Computed values

HISS gives Al₄PAsSb₂ (space group No. 156) a calculated widest gap near the Fermi level of 1.389 eV and a calculated gap between filled and empty levels of 1.389 eV.
DFT-PBEsol gives BaVNiP₂ (space group No. 119) a volume of 18.6 Å³ per atom.
DFT-r2SCAN predicts that the (100) facet of Ti₃Ge₂ (space group No. 127) (slab thickness = 10.1 Å) has a surface energy of 2.38 J/m².
LAK predicts that Nb5Ir7 (space group Pmm2) has a density of states within about 0.4 eV of the Fermi level of 0.739 states/eV per atom.
DFT-r2SCAN predicts that a neutral Se-site vacancy (VSe) in Bi₃Se₃O (space group No. 176) (supercell size: 28 atoms, reference: pure elements) (remark: doubtful) has a formation energy of 1.35 eV.
r²SCAN+rVV10+SOC predicts that a neutral In vacancy (site 3 of 5) in In5GaP3As3 (space group Cm) (36-atom cell, from the pure elements) (remark: doubtful: it includes the strain energy of another functional's geometry) has a formation energy of 4.40 eV.
DFT (LDA) gives a 2D slab of CrSiTe₃ (space group No. 148) (1L nanosheet) (remark: doubtful: the k-points may have missed a band edge, or a crossing of bands) an electron affinity of 4.64 eV.
DFT-HSE06 predicts that L12 PtNi₃ (space group No. 221) has a density of states within about 0.2 eV of the Fermi level of 0.429 states/eV per atom, a spin polarisation near the Fermi level of -41.43 % and a largest spin moment on one atom of 0.942 μB.
vdW-DF-C09 predicts that CaAu₂Zn₅ (space group No. 71) has a density of states within about 0.4 eV of the Fermi level of 0.376 states/eV per atom.
DFT-HSE06 predicts that a Se substitutional on S (SeS) (site 2 of 2) in CdHgS₂ (space group No. 33) (1 of 16 replaced) (remark: doubtful: it includes the strain energy of another functional's geometry) has a substitution energy of -0.01 eV.
DFT-HSE06 predicts that a Si substitutional on C (SiC) in Nb₃Al₂C (space group No. 213) (1 of 4 replaced) has a calculated gap between filled and empty levels of 0.000 eV.
DFT-r2SCAN predicts that the (001) facet of pyrite-type LiO₂ (slab thickness = 7.2 Å) has a mean distance to the nearest neighbour of 1.544 Å and a distance between the film's outermost nuclei of 4.616 Å.
PBEsol+DMFT predicts that the (110) facet of LiLuNiGe (space group No. 216) (slab thickness = 4.3 Å) has a calculated band gap of 0.00 eV.
DFT (LDA) gives a neutral Li-site vacancy (VLi) in Li₃SrNb₄O₁₂ (space group No. 204) (40 atoms per supercell) a density of states within about 0.4 eV of the Fermi level of 0.113 states/eV per atom.
DFT-r2SCAN predicts that a (11-20) film of TiSe (about 8 Å thick) has a work function of 3.78 eV.
DFT-HSE06 gives a neutral S-on-Se antisite defect (SSe) in ReSSe (space group No. 119) (supercell size: 24 atoms, reference: pure elements) (remark: doubtful: it includes the strain energy of another functional's geometry) a formation energy of 0.10 eV.
DFT-r2SCAN gives RhPd6Pt2 (space group Immm) a density of 14.06 g/cm³, a mean distance to the nearest neighbour of 2.744 Å, a lattice constant a of 3.888 Å, a lattice constant b of 8.282 Å, a lattice constant c of 8.299 Å and a mean distance from Pt to its 12 nearest neighbours of 2.763 Å.
DFT-PBEsol gives a neutral Sc-site vacancy (VSc) (next to 2 As, 3 Bi and 1 P) in Sc₄PAsBi₂ (space group No. 10) (supercell size: 32 atoms, reference: pure elements) a formation energy of 3.23 eV.
DFT (LDA) predicts that a 2D slab of CrGa₂S₄ (space group No. 164) (1L nanosheet) has a magnetic moment of 0.29 μB per atom.
BEEF-vdW gives the (110) surface of YSc2Al (space group P4mm) (7.0 Å film) a work function of 3.41 eV.
optB86b-vdW gives the (110) surface of MgHfIr2 (space group P4/mmm) (11.4 Å film) a work function of 4.68 eV.
DFT (LDA) gives the (11-20) surface of SrAl (space group R-3m) (11.2 Å film) (remark: doubtful: it includes the strain energy of another functional's geometry) a surface energy of 0.74 J/m².
DFT-r2SCAN gives Ti₂PdSiGe (space group No. 26) a bulk modulus of 158 GPa.
DFT (LDA) gives the (112̄0) facet of Al₅PAsSb₃ (space group No. 160) (slab thickness = 8.4 Å) (remark: doubtful: it includes the strain energy of another functional's geometry) a surface energy of 0.73 J/m².